Simulation summary

monoclinic HfSc$_{8}$Ge$_{3}$N$_{3}$ [Cm], middle pair by PBEsol → average DOS within approximately ±0.4 eV of the Fermi level 0.663 states/eV per atom
La2PdCu3 [Fmmm], neutral La vacancy (next to 8 Cu and 4 Pd), 36-atom cell by r2SCAN → average DOS within approximately ±0.4 eV of the Fermi level 0.569 states/eV per atom
tetragonal Mn$_{2}$Ga$_{5}$ intermetallic [P4/mbm], Ti-on-Mn substitution (TiMn), 1 out of 12 by r2SCAN → average DOS within approximately ±0.4 eV of the Fermi level 0.379 states/eV per atom, spin polarization near the Fermi level 2.57 %, net μ$_{spin}$ per cell 28.52 μ_B, maximum local spin moment 3.103 μ_B
FeIr3 [Pm-3m], Al substituting for Fe, 1 in 8 by PBEsol (remark: doubtful) → average DOS within approximately ±0.4 eV of the Fermi level 1.119 states/eV per atom, spin polarization near the Fermi level 7.01 %, net μ$_{spin}$ per cell 2.184 μ_B, maximum local spin moment 2.303 μ_B
hexagonal ordered Ta$_{0.6}$Nb$_{0.4}$N [P$\bar{6}$m2], neutral vacancy on the Nb sublattice (VNb), calculated in a cell of 40 atoms by HISS → average DOS within approximately ±0.4 eV of the Fermi level 0.121 states/eV per atom
hexagonal LaZrNi$_{4}$Ga$_{2}$ intermetallic [P$\bar{6}$m2] by PBEsol+SOC → average DOS within approximately ±0.4 eV of the Fermi level 0.716 states/eV per atom
Bi₃Se₄ [R-3m], aluminum-on-bismuth substitution (site 2 of 2), sublattice concentration 1/12 by r2SCAN+D3(BJ) → average DOS within approximately ±0.4 eV of the Fermi level 0.411 states/eV per atom
phi-AgIn$_{2}$ [I4/mcm], Ru-on-In substitution (RuIn), 25% Ru doping by HSE06 → average DOS within approximately ±0.4 eV of the Fermi level 0.412 states/eV per atom
tetragonal Ba$_{2}$Au$_{3}$Sn$_{4}$Ge (barium gold tin germanide) [P$\bar{4}$m2], neutral vacancy on the Sn sublattice (VSn) (site 1 of 3), calculated in a cell of 30 atoms by r2SCAN → average DOS within approximately ±0.4 eV of the Fermi level 0.373 states/eV per atom
hexagonal Y$_{5}$Si$_{3}$ (yttrium silicide) [P6$_{3}$/mcm] by HSEsol → average DOS within approximately ±0.4 eV of the Fermi level 0.449 states/eV per atom
monoclinic SrLa$_{5}$Au$_{6}$ intermetallic [C2/m], Ga-on-Au substitution (GaAu) (next to 6 Au, 6 La and 2 Sr), 1 out of 18 by HSE06 → average DOS within approximately ±0.4 eV of the Fermi level 0.588 states/eV per atom
W3Mo5 [Im-3m], Fe substituting for Mo (next to 8 Mo), 1 in 20 by BEEF-vdW → average DOS within approximately ±0.4 eV of the Fermi level 0.609 states/eV per atom, spin polarization near the Fermi level 3.38 %, maximum local spin moment 2.580 μ_B
tetragonal ZrNi$_{2}$Si$_{2}$ (zirconium nickel silicide) [I4/mmm] by HSE12 → average DOS within approximately ±0.4 eV of the Fermi level 0.344 states/eV per atom
cubic Ba$_{2}$MgSbO$_{6}$ [Fm$\bar{3}$m], Bi-on-Sb substitution (BiSb), 1 out of 4 by HSE06 → average DOS within approximately ±0.4 eV of the Fermi level 0.547 states/eV per atom
SrMg6Ge2 [P4/mmm], Si substituting for Ge, 1 in 8 by HSE12s → average DOS within approximately ±0.4 eV of the Fermi level 0.294 states/eV per atom
orthorhombic Mo$_{2}$CrIr$_{5}$ intermetallic [Amm2], neutral Cr-on-Mo antisite defect (CrMo) (next to 2 Cr, 8 Ir and 2 Mo), calculated in a cell of 32 atoms by HSE06 → average DOS within approximately ±0.4 eV of the Fermi level 0.491 states/eV per atom